IrLaO$_{3}$ [Pnma, no. 62] was studied in r²SCAN, where its ΔH$_{f}$ equals -2.23 eV per atom.
Within r²SCAN+U+rVV10, PtFe$_{2}$Cl$_{8}$ [C2/m, no. 12] is found to have a ΔH$_{f}$ of -0.82 eV per atom.
In$_{4}$Au$_{5}$Pt [P3m1, no. 156] was studied in PBE, where its ΔH$_{f}$ equals -0.22 eV per atom.
Within r²SCAN, VAg$_{2}$KS$_{4}$ [I-42m, no. 121] is found to have a ΔH$_{f}$ of -0.78 eV per atom.
Zn$_{2}$BaSb$_{2}$ [Pnma, no. 62] (spin-unpolarized) was studied in r²SCAN, where its ΔH$_{f}$ equals -0.67 eV per atom.
FeSbO$_{3}$ [R3m, no. 160] was studied in r²SCAN+U, where its ΔH$_{f}$ equals -1.52 eV per atom.
Within r²SCAN+rVV10, Rb2Mg2AsP [Amm2] is found to have a ΔH$_{f}$ of -0.77 eV per atom.
Within r²SCAN, VMn$_{2}$SbO$_{6}$ [R3, no. 146] is found to have a ΔH$_{f}$ of -2.01 eV per atom.
Within r²SCAN, TaCuF$_{8}$ [C2/m, no. 12] (spin-unpolarized) is found to have a ΔH$_{f}$ of -2.62 eV per atom.
Within r²SCAN, Al$_{14}$Ga$_{4}$Co$_{15}$Mn$_{4}$ [R-3m, no. 166] is found to have a ΔH$_{f}$ of -0.37 eV per atom.
Within r²SCAN, SnMnZr [P4/nmm, no. 129] is found to have a ΔH$_{f}$ of -0.40 eV per atom.
Within r²SCAN, MnTh2N4 [I4/mmm] is found to have a ΔH$_{f}$ of -1.50 eV per atom.